crystal  space group  case  method  remark  result
ordered ZnS<sub>0.5</sub>Te<sub>0.5</sub>  No. 156  under biaxial strain of +2.4% in the (11-20) plane, other dimensions fixed  DFT (PBEsol)  -  E<sub>strained</sub> − E<sub>unstrained</sub> 11.37 meV per atom; average in-plane stress (tensile positive) 3.070 GPa
YAu<sub>2</sub>Ge<sub>2</sub>  No. 139  -  DFT (PBEsol)  without LO-TO splitting  top zone-centre optical mode 288 cm-1
Cs<sub>3</sub>F<sub>2</sub>Br  No. 164  -  MGGAC  -  computed E<sub>gap</sub> 5.56 eV
Ca<sub>3</sub>GaO  No. 221  (001)-plane biaxial strain: +0.8%  DFT-LDA  doubtful: the k-mesh, or the interpolation on it, may be too coarse  atomic volume 20.5 Å³/atom